Calculated properties

| crystal | space group | theory | volume [Å³ per atom] |
|---|---|---|---|
| cubic La$_6$Mg$_{23}$ | #225 | r2SCAN meta-GGA | 26.7 |
| tetragonal Ti$_2$Ni$_2$IrPdAl$_2$ | #115 | r2SCAN meta-GGA | 13.7 |
| tetragonal Y$_2$Pt$_4$Al$_3$Sn | #115 | r2SCAN meta-GGA | 18.9 |
| tetragonal C$_{12}$H$_{12}$Ag$_2$CoN$_8$ | #114 | r2SCAN+rVV10 | 10.8 |
| orthorhombic La$_3$InSn$_2$ | #62 | r2SCAN meta-GGA | 32.6 |
| orthorhombic MgScHf$_2$N$_4$ | #74 | r2SCAN meta-GGA | 11.3 |
| orthorhombic Ba$_2$Ge$_2$Se$_5$ | #62 | r2SCAN+rVV10 | 29.4 |
| orthorhombic Sc$_5$TaRu$_6$ | #65 | r2SCAN meta-GGA | 16.1 |
| MnPt6Sn | P4/mmm | r2SCAN meta-GGA | 15.7 |
| tetragonal Mg$_8$Bi | #139 | r2SCAN meta-GGA | 23.4 |
| tetragonal Pd$_{12}$Sn$_3$Bi | #123 | r2SCAN meta-GGA | 16.3 |
| hexagonal ordered Ti$_3$Ga$_{0.5}$Al$_{0.5}$ | #187 | r2SCAN meta-GGA | 16.4 |
| C24H23NO5S | P1 | r2SCAN+rVV10 | 9.4 |
| orthorhombic BaGa$_2$Si$_2$ | #62 | r2SCAN meta-GGA | 22.8 |
| rhombohedral Tl$_2$YGaCl$_6$ | #148 | r2SCAN+rVV10 | 29.8 |
| orthorhombic Sc$_3$RhZn$_2$ | #65 | r2SCAN meta-GGA | 17.8 |
| cubic HfCoPtZn | #216 | r2SCAN meta-GGA | 15.1 |
| cubic ZrFe$_4$Au | #216 | r2SCAN meta-GGA | 14.2 |
| tetragonal Rh$_2$Pt$_6$Sn | #136 | r2SCAN meta-GGA | 15.3 |
| triclinic ZnGa$_2$Te$_3$Se | #1 | r2SCAN+rVV10 | 28.5 |
| Mg4Ni3In8 | P-4m2 | r2SCAN meta-GGA | 20.6 |
| cubic Fr$_2$AgAsBr$_6$ | #225 | r2SCAN+rVV10 | 32.5 |
| triclinic Hg$_2$H$_2$F$_7$ | #2 | r2SCAN+rVV10 | 11.5 |
| monoclinic CaRuSi$_2$ | #11 | r2SCAN meta-GGA | 18.1 |
| hexagonal La$_5$RuSn$_3$ | #193 | r2SCAN meta-GGA | 31.7 |
| orthorhombic Rb$_2$AuBrF$_8$ | #71 | r2SCAN meta-GGA | 17.1 |
| CaPd2CuAs | P4/nmm | r2SCAN meta-GGA | 17.8 |
| orthorhombic Ba$_3$O$_2$F | #71 | r2SCAN meta-GGA | 21.2 |
| YMn3B2 | P6/mmm | r2SCAN meta-GGA | 12.3 |
| tetragonal Cs$_2$ReBr$_2$Cl$_4$ | #139 | r2SCAN+rVV10 | 30.7 |
| monoclinic RbLa$_2$Br$_6$ | #12 | r2SCAN+rVV10 | 33.0 |
| Mn6O11F | Cm | r2SCAN+U | 9.5 |